Computed values

Compound & System & Theory & Remark & Total electron-impact ionization cross section at 12 eV [Å²] & Total electron-impact ionization cross section at 15 eV [Å²] & Total electron-impact ionization cross section at 20 eV [Å²] & Total electron-impact ionization cross section at 30 eV [Å²] & Total electron-impact ionization cross section at 50 eV [Å²] & Total electron-impact ionization cross section at 70 eV [Å²] \\
\hline
gaseous RuFCl3 & name: trichlorofluororuthenium & binary-encounter-Bethe (BEB) theory on Hartree-Fock orbitals with an ωB97M-V threshold & not checked against measurements; Hartree-Fock's electronic state may differ from DFT's; a ground state's spin is unsure & 0.393 & 1.40 & 4.30 & 8.74 & 12.7 & 13.7 \\
gaseous Si(tBu)F3 & name: (tert-butyl)trifluorosilane & binary-encounter-Bethe (BEB) theory on Hartree-Fock orbitals with an ωB97M-V threshold & not checked against measurements & 0.110 & 0.672 & 3.01 & 7.91 & 12.7 & 14.3 \\
gaseous InCl(OH)2 & name: chlorodihydroxoindium & binary-encounter-Bethe (BEB) theory on Hartree-Fock orbitals with an ωB97M-V threshold & not checked against measurements & 0.0397 & 0.824 & 2.86 & 5.81 & 8.75 & 9.70 \\
gaseous MoO2Cl(OiPr) & name: chloro(isopropoxo)dioxomolybdenum & binary-encounter-Bethe (BEB) theory on Hartree-Fock orbitals with an ωB97M-V threshold & not checked against measurements; Hartree-Fock's electronic state may differ from DFT's & 0.0745 & 0.820 & 4.15 & 9.85 & 15.3 & 17.0 \\